Simulation summary

Task: estimate the r2SCAN result for monoclinic Ga₈AgCu₂ in C2/m, No. 12.
Answer: reflectance (λ = 450 nm) 79 %, reflectance (λ = 550 nm) 79 %, reflectance (λ = 633 nm) 79 % and reflectance (λ = 650 nm) 79 %

Task: estimate the r2SCAN result for tetragonal Pt₅FeTi₄ in P4/mmm, No. 123.
Answer: reflectance (λ = 450 nm) 47 %, reflectance (λ = 550 nm) 48 %, reflectance (λ = 633 nm) 50 % and reflectance (λ = 650 nm) 51 %

Q: What does r2SCAN give for tetragonal IrNi₃Sc₂Ge₄ in P-4m2, No. 115?
A: The reflectance (λ = 450 nm) is 50 %, the reflectance (λ = 550 nm) is 50 %, the reflectance (λ = 633 nm) is 51 % and the reflectance (λ = 650 nm) is 51 %.

Q: What does r2SCAN+rVV10 give for tetragonal Bi₂Sc₂Ca₂S in I4/mmm, No. 139?
A: The reflectance (λ = 450 nm) is 41 %, the reflectance (λ = 550 nm) is 37 %, the reflectance (λ = 633 nm) is 35 % and the reflectance (λ = 650 nm) is 35 %.

Task: estimate the r2SCAN result for orthorhombic AuPt₂Hf in Pmmn, No. 59.
Answer: reflectance (λ = 450 nm) 49 %, reflectance (λ = 550 nm) 49 %, reflectance (λ = 633 nm) 52 % and reflectance (λ = 650 nm) 52 %

Task: estimate the r2SCAN result for VFe6Sn in P4/mmm.
Answer: reflectance (λ = 450 nm) 57 %, reflectance (λ = 550 nm) 55 %, reflectance (λ = 633 nm) 54 % and reflectance (λ = 650 nm) 54 %

Q: What does r2SCAN give for orthorhombic Rh₃Zr₂Si₄ in Cmce, No. 64?
A: The reflectance (λ = 450 nm) is 43 %, the reflectance (λ = 550 nm) is 49 %, the reflectance (λ = 633 nm) is 52 % and the reflectance (λ = 650 nm) is 53 %.

Task: estimate the r2SCAN result for orthorhombic CoVHf in Imma, No. 74.
Answer: reflectance (λ = 450 nm) 58 %, reflectance (λ = 550 nm) 60 %, reflectance (λ = 633 nm) 61 % and reflectance (λ = 650 nm) 61 %

Q: What does r2SCAN give for tetragonal Zn₃Pt₄YSr₂ in P-4m2, No. 115?
A: The reflectance (λ = 450 nm) is 44 %, the reflectance (λ = 550 nm) is 54 %, the reflectance (λ = 633 nm) is 56 % and the reflectance (λ = 650 nm) is 57 %.

Task: estimate the r2SCAN result for PtAu2Sn3 in R-3c.
Answer: reflectance (λ = 450 nm) 64 %, reflectance (λ = 550 nm) 75 %, reflectance (λ = 633 nm) 71 % and reflectance (λ = 650 nm) 71 %

Q: What does r2SCAN give for Y4SnPS2 in P2/m?
A: The reflectance (λ = 450 nm) is 33 %, the reflectance (λ = 550 nm) is 31 %, the reflectance (λ = 633 nm) is 32 % and the reflectance (λ = 650 nm) is 33 %.

Q: What does r2SCAN give for orthorhombic Zn₆Ni in Cmcm, No. 63?
A: The reflectance (λ = 450 nm) is 64 %, the reflectance (λ = 550 nm) is 62 %, the reflectance (λ = 633 nm) is 63 % and the reflectance (λ = 650 nm) is 64 %.

Task: estimate the r2SCAN result for hexagonal Sn₃Zr₅C in P6₃/mcm, No. 193.
Answer: reflectance (λ = 450 nm) 46 %, reflectance (λ = 550 nm) 50 %, reflectance (λ = 633 nm) 47 % and reflectance (λ = 650 nm) 47 %

Q: What does r2SCAN give for monoclinic Zn₂AuAg₃ in C2/m, No. 12?
A: The reflectance (λ = 450 nm) is 69 %, the reflectance (λ = 550 nm) is 83 %, the reflectance (λ = 633 nm) is 85 % and the reflectance (λ = 650 nm) is 86 %.

Task: estimate the r2SCAN result for MnCo4Zn2 in Cmmm.
Answer: reflectance (λ = 450 nm) 53 %, reflectance (λ = 550 nm) 59 %, reflectance (λ = 633 nm) 62 % and reflectance (λ = 650 nm) 62 %

Task: estimate the r2SCAN result for GdAg2Zn3 in P6/mmm.
Answer: reflectance (λ = 450 nm) 37 %, reflectance (λ = 550 nm) 59 %, reflectance (λ = 633 nm) 67 % and reflectance (λ = 650 nm) 68 %